Computed values

Calculations on Cr$_3$Ni (Cmmm, #65) with r²SCAN yield an imaginary part of the interband dielectric function at 0.5 eV of 33, an imaginary part of the interband dielectric function at 0.75 eV of 27, an imaginary part of the interband dielectric function at 1 eV of 25, an imaginary part of the interband dielectric function at 1.25 eV of 31, an imaginary part of the interband dielectric function at 1.5 eV of 36 and an imaginary part of the interband dielectric function at 2 eV of 28.
Calculations on BaNiIn6 (P4/mmm) with r²SCAN yield a ⟨V$_{Bader}$⟩(Ba) of 28.7 Å3, a ⟨V$_{Bader}$⟩(Ni) of 17.5 Å3 and a ⟨V$_{Bader}$⟩(In) of 26.5 Å3.
With r²SCAN, we obtain for Ag$_3$O (P2$_1$/m, #11) a minimum Ag–O interatomic distance of 2.33 Å.
Calculations on Eu$_2$AuGe$_3$ (Fmmm, #69) with r²SCAN yield a calculated E$_{gap}$ with SO coupling of 0.00 eV.
With r2SCAN shifted to the HSE06 gap, we obtain for Na$_3$LiZnRuO$_6$ (C2, #5) a calculated absorption threshold measured from the band-gap energy of 0.12 eV, a direct-transition absorption onset at α = 10 × 10⁴ cm⁻¹ of 0.63 eV, an absorption coefficient at 589 nm from direct transitions of 26 per μm and a η$_{max}$ of an ideal 0.5 μm thick solar cell (direct transitions only) of 14.0 %.
Calculations on NaNbO$_2$ (P6$_3$/mmc, #194) with r²SCAN yield a mean Bader charge on sodium atoms of 0.86 e, a mean Bader charge on niobium atoms of 1.80 e and a mean Bader charge on oxygen atoms of -1.33 e.
With r2SCAN+rVV10, we obtain for UCl₃F (C2/m, No. 12) a fluorine electric field gradient (V$_{zz}$) of 3.86 ×10²¹ V/m² and a η of the EFG at F of 0.36.
With r²SCAN, we obtain for Ba$_2$CaPt$_2$ (Immm, #71) (remark: elastically unstable) an elastic stiffness constant C$_{44}$ of -1.5 GPa, an elastic stiffness constant C$_{55}$ of 23.3 GPa and an elastic stiffness constant C$_{66}$ of 20.3 GPa.
With r²SCAN, we obtain for Sc6RhAg5 (Cmmm) a rhodium electric field gradient (V$_{zz}$) of -1.51 ×10²¹ V/m² and a η of the EFG at Rh of 0.60.
With HSE06, we obtain for La4Ni3FeO12 (P-1) a calculated single-spin-channel band gap of 3.79 eV.
With r²SCAN, we obtain for Ba2Sr3Al6 (P-6m2) an occupation n_5p per Ba atom of 6.0, a barium 5p band centre (filled states only, Fermi level at zero) of -14.17 eV, an occupation n_3p per Al atom of 2.7 and an aluminum 3p band centre (filled states only, Fermi level at zero) of -1.88 eV.
With r²SCAN, we obtain for LaNiRhSnP (P4/nmm, #129) a mean Bader charge on lanthanum atoms of 1.54 e, a mean Bader charge on nickel atoms of -0.53 e, a mean Bader charge on rhodium atoms of -0.30 e, a mean Bader charge on tin atoms of -0.10 e and a mean Bader charge on phosphorus atoms of -0.61 e.